Calculated properties

- Sc2HfRu3 (P-3m1): DFT-r2SCAN absorptive part ε2 of the interband dielectric function averaged from 800 to 2500 nm 12
- La₆NTe₅ (C2/m): r²SCAN+rVV10 absorptive part ε2 of the interband dielectric function averaged from 800 to 2500 nm 13
- SnCdEu (P6₃mc): DFT-r2SCAN absorptive part ε2 of the interband dielectric function averaged from 800 to 2500 nm 13
- Sn₄Ga₃AgSr₂ (P-4m2): DFT-r2SCAN absorptive part ε2 of the interband dielectric function averaged from 800 to 2500 nm 22
- Ti₈C₂N₃ (C2/m): DFT-r2SCAN absorptive part ε2 of the interband dielectric function averaged from 800 to 2500 nm 33
- Y2FeB6 (Pbam): DFT-r2SCAN absorptive part ε2 of the interband dielectric function averaged from 800 to 2500 nm 16
- Ga₃IrNb₂ (P6₃/mmc): DFT-r2SCAN absorptive part ε2 of the interband dielectric function averaged from 800 to 2500 nm 41
- Au₂GeP₂ (C2/m): DFT-r2SCAN absorptive part ε2 of the interband dielectric function averaged from 800 to 2500 nm 17
- Ba2PtGe (Amm2): DFT-r2SCAN absorptive part ε2 of the interband dielectric function averaged from 800 to 2500 nm 16
- Hf₄NSe₅ (C2/m): DFT-r2SCAN absorptive part ε2 of the interband dielectric function averaged from 800 to 2500 nm 5.0
- NbSe₂S (P2₁/m): r²SCAN+rVV10 absorptive part ε2 of the interband dielectric function averaged from 800 to 2500 nm 8.8
- Ti2In2C (R-3m): DFT-r2SCAN absorptive part ε2 of the interband dielectric function averaged from 800 to 2500 nm 25